Within MACE-MPA-0 (machine-learned potential), Ca3MgMo4O16 (#5) is found to have an incompressibility of 88 GPa.

Within DD-r2SCANH, the point defect V(P)[0] (site 3 of 4) in InGa6P7 (#1) (calculated in a cell of 28 atoms) is found to have a computed E_LUMO − E_HOMO of 0.000 eV.

TiMnSb(010) (#62) (t_film = 5.7 Å) was studied in DFT (PBEsol) (remark: doubtful), where its magnetization M equals 0.5 μ_B/atom.

Within DFT (PBEsol), CoAsS(010) (#31) (t_film = 13.6 Å) is found to have an electronic DOS in a window of about ±0.2 eV centered on the Fermi energy of 0.214 states/eV per atom.

The point defect V(O)[0] (site 1 of 2) in K2AuAgO4 (#38) (calculated in a cell of 32 atoms) was studied in DD-RSH-CAM, where its computed width of the largest electronic gap close to EF equals 3.093 eV and its computed E_LUMO − E_HOMO equals 3.093 eV.

The point defect Mo(W) in TaWSe4 (#187) (substitution level 1/4) was studied in r2SCAN+rVV10, where its lattice parameter a equals 3.383 Å, its c equals 13.06 Å, its mean distance between the dopant and its 6 nearest neighbours equals 2.552 Å and its volumetric strain based on volume per atom equals 0.097 %.

BaPtTeO6(11-20) (#149) (t_film = 7.9 Å) was studied in HSE06 hybrid DFT (remark: doubtful: the cells may differ in a second way, such as a distortion that only some of them made, so their differences needn't come from the stated change), where its conduction band minimum below the vacuum level equals 4.4 eV.

Ba6Zn2HgIn3 (#71) was studied in r2SCAN meta-GGA, where its volume per atom equals 37 Å3/atom.

Within r2SCAN meta-GGA, W substituting for As in BaMg2As2O8 (R-3) (1 in 8) (remark: doubtful: differences from other cells or methods may come from unequal k-meshes, smearings or other settings) is found to have a largest on-site spin moment of 0.413 μB.

ordered InP0.125As0.375Sb0.5 (#8) was studied in r2SCAN meta-GGA, where its lattice parameter a equals 7.722 Å, its unit-cell parameter b equals 4.460 Å and its c equals 29.32 Å.

Within PBEsol+DMFT, the point defect Vac(V)[0] in TaVN (#156) (calculated in a cell of 27 atoms) is found to have a largest lasting magnetic moment of any d shell in the paramagnetic regime of 0.221 μB and a max. d-shell μ_inst of 1.823 μB.

Ca5ZnO6(010) (#12) (t_film = 14.9 Å) was studied in rigid-ion Morse (force field), where its surface energy σ equals 1.4 J m-2.